DFT results

monoclinic BiLi3SSe3 [Cm] | r2SCAN (remark: doubtful) | CBM effective mass: 0.64 m_e
tetragonal In2La3Zn [P4/mmm] | PBEsol | atomic volume: 28.0 Å3/atom